Simulation summary

an additional Ir atom in porous low-k organosilicate (SiCOH) containing two CH3 groups for every three Si (cell average, taking the minimum-energy configuration from each cell) was studied in r2SCAN+rVV10 on r2SCAN geometries (remark: not checked against measurements; the glass is a bond-switching model; inside a band), where its (+2/+1) double donor level above the valence band equals -0.55 eV.
A substitutional B impurity at the Pb site (B(Pb)) in galena (PbS) was studied in HSE06 + a hydrogenic model with r2SCAN's band mass (remark: spin-orbit coupling matters here, and is left out; this method missed its lab check), where its (+1/0) donor level above the valence band equals 0.80 eV and its (+1/0) donor level below the conduction band equals 0.00 eV.
Within HSE06 hybrid DFT, a substitutional Mn impurity at the Te site (Mn(Te)) in α-TeO2 (space group No. 92) (remark: less sure for a partly filled d or f shell; a charge may not be stable; the host's gap may be too narrow; this method missed its lab check) is found to have a (+3/+2) triple donor level above the valence band of 0.02 eV, a (+3/+2) triple donor level below the conduction band of 4.18 eV, a (+2/0) transition level above the valence band of 0.14 eV and a (+2/0) transition level below the conduction band of 4.05 eV.
Within HSE06 hybrid DFT, a substitutional C impurity at the O site (C(O)) in tetragonal BaTiO3 (2c site, 2-fold coordinated by titanium, average site–Ti distance 1.99 Å) (remark: the perfect host is probably unstable at 0 K; an unsure finite-size correction; the host's gap is unsure) is found to have a (+6/+4) transition level above the valence band of 2.54 eV and a (+6/+4) transition level below the conduction band of 0.81 eV.
Within HSE06 hybrid DFT, interstitial N in rutile GeO2 (space group P42/mnm) (remark: a lower state may be missing; the host's gap may be too narrow; this method missed its lab check) is found to have a (+3/+1) transition level above the valence band of 1.68 eV and a (+3/+1) transition level below the conduction band of 2.09 eV.
The N–Ti complex (N(O)–Ti(Mg)) in B1 MgO (lowest-energy configuration for each charge state) was studied in r2SCAN meta-GGA (remark: not checked against measurements), where its (+1/0) donor level above the valence band equals 3.55 eV, its d(ET − EV)/dp, +1/0 level equals 7 meV/GPa and its pressure coefficient of EC − ε(+1/0) equals 54 meV/GPa.
Within dielectric-dependent range-separated hybrid r2SCAN, atomic titanium adsorbed on suspended monolayer 2H-WSe2 subjected to 4% equibiaxial tension (remark: a shallow level, mostly set by the cell's size; depends on the cell's size; the same atoms are lower as another defect; such values missed their lab check) is found to have a (+1/0) donor level above the valence band of 1.26 eV, a (+1/0) donor level below the conduction band of 0.70 eV and a vacuum-aligned ε(+1/0) of -4.59 eV.
Within DD-r2SCAN, the B–P complex (B(Si)–P(Si)) in alpha-quartz SiO2 (N↑ − N↓ equivalent to 0 μB at q = 0 and 1 μB at q = -1, higher-lying local minimum at q = 0) (remark: one charge is never the lowest (negative U)) is found to have a (0/-1) acceptor level above the valence band of 9.37 eV and a (0/-1) acceptor level below the conduction band of 1.21 eV.
The Ca–H complex (Ca(La)–H(i)) in rhombohedral LaAlO3 (lowest-energy configuration for each charge state) was studied in HSE06 hybrid DFT (remark: the pair may not be bound; not checked against measurements), where its (0/-2) transition level above the valence band equals 4.58 eV.
Within r2SCAN+rVV10 with HSE06 band edges, a substitutional Pt impurity at the Bi site (Pt(Bi)) in α-Bi2Te3 (remark: spin-orbit coupling matters here, and is left out; less sure for a partly filled d or f shell; a charge may not be stable; this method missed its lab check) is found to have a (+1/0) donor level above the valence band of 0.62 eV, a (+1/0) donor level below the conduction band of 0.22 eV, a (0/-1) acceptor level above the valence band of 0.72 eV and a (0/-1) acceptor level below the conduction band of 0.13 eV.
Within r2SCAN meta-GGA, the vacancy–H complex (V(O)–H(i)) in HfZrO4 (space group No. 7) (2Hf+1Zr-coordinated O site (mean 2.11 Å), net spin polarization 0 μB in the +3 charge state and 1 μB in the +2 charge state) (remark: one charge is never the lowest (negative U); the pair isn't bound at some charges; this method missed its lab check) is found to have a (+3/+2) triple donor level above the valence band of 2.92 eV and a (+3/+2) triple donor level below the conduction band of 1.55 eV.
Within r2SCAN+rVV10 with HSE06 band edges, Re on Al's site in Al4Sb3As (space group P-43m) (an ordered alloy) (remark: spin-orbit coupling matters here, and is left out; less sure for a partly filled d or f shell; a charge may not be stable) is found to have a (+2/+1) double donor level above the valence band of 0.12 eV, a (+2/+1) double donor level below the conduction band of 1.30 eV, a (0/-1) acceptor level above the valence band of 1.34 eV and a (0/-1) acceptor level below the conduction band of 0.08 eV.
Within HSE06 hybrid DFT, a substitutional Bi impurity at the Sn site (Bi(Sn)) in rutile SnO2 (space group No. 136) (lowest-energy configuration for each charge state) (remark: not checked against measurements) is found to have a (+1/0) donor level above the valence band of 2.43 eV, a d(ET − EV)/dp, +1/0 level of 39 meV/GPa and a pressure coefficient of EC − ε(+1/0) of 16 meV/GPa.
Within DD-RSH-CAM + a hydrogenic model with r2SCAN's band mass, a substitutional Zr impurity at the Sb site (Zr(Sb)) in BiSbTe3 (space group No. 10) (ordered phase of the alloy) (remark: an unsure finite-size correction; spin-orbit coupling matters here, and is left out; less sure for a partly filled d or f shell; this method missed its lab check) is found to have a (+1/0) donor level above the valence band of 0.47 eV and a (+1/0) donor level below the conduction band of 0.00 eV.
Within r2SCAN meta-GGA, the Si–vacancy complex (Si(Hf)–V(O)) in monoclinic HfO2 (space group No. 14) (oxygen site having 3 hafnium neighbours, mean distance 2.08 Å, excess of spin-up over spin-down worth 1 μB at charge -1 and 0 μB at charge -2) (remark: this method missed its lab check) is found to have a (-1/-2) double acceptor level above the valence band of 4.47 eV and a (-1/-2) double acceptor level below the conduction band of 0.12 eV.
Ni interstitial in a-Ta2O5 (cell average, taking the minimum-energy configuration from each cell) was studied in DD-PBE0 on r2SCAN geometries (remark: not checked against measurements; a learned potential made the glass), where its (+3/+2) triple donor level above the valence band equals 1.13 eV, its (+2/+1) double donor level above the valence band equals 3.86 eV and its (+1/0) donor level above the valence band equals 4.54 eV.